{"compound": "GaNiPdHf", "space_group": "F-43m", "method": "DFT-LDA", "average volume per atom [Å^3/atom]": 14}
{"compound": "Cu3MoS4", "space_group": "P-42m", "method": "HSE06 hybrid DFT", "calculated bandgap energy [eV]": 0.0}
{"compound": "InAl3N4", "space_group": "R3m", "method": "r2SCAN meta-GGA", "Hill shear modulus [GPa]": 100.6, "E_VRH [GPa]": 256.1, "elastic stiffness constant C11 [GPa]": 347.7, "elastic stiffness constant C12 [GPa]": 111.2, "elastic stiffness constant C13 [GPa]": 86.89}
{"compound": "ZnRu", "space_group": "Pm-3m", "method": "PBEsol+DMFT", "maximum long-time d-shell magnetic moment in the paramagnetic phase [μ_B]": 0.398, "largest instantaneous d-shell magnetic moment [μ_B]": 1.490, "QP mass enhancement": 1.428}
{"compound": "CoMnB2", "space_group": "Pmc21", "method": "r2SCAN meta-GGA", "D(E) averaged from about 0.2 eV below to about 0.2 eV above E_F [states/eV per atom]": 0.405, "spin polarisation in the vicinity of the Fermi level [%]": -48.73, "highest spin magnetic moment among all atomic sites [μ_B]": 2.284, "orbital part of the moment on the most strongly magnetic element [μ_B]": 0.014}
{"compound": "AlCd2AgS4", "space_group": "Aem2", "method": "mTASK", "remark": "doubtful", "m_h* (harmonic average over directions) [m_0]": 0.897}
{"compound": "Sr2HfNbS6", "space_group": "P4/mmm", "method": "r²SCAN+rVV10", "remark": "doubtful: it includes the strain energy of another functional's geometry", "enthalpy of formation [eV atom⁻¹]": -1.8}
{"compound": "Mg4AgAl3", "space_group": "P4/mmm", "method": "PET-MAD-S 1.6 (machine-learned potential)", "incompressibility [GPa]": 57}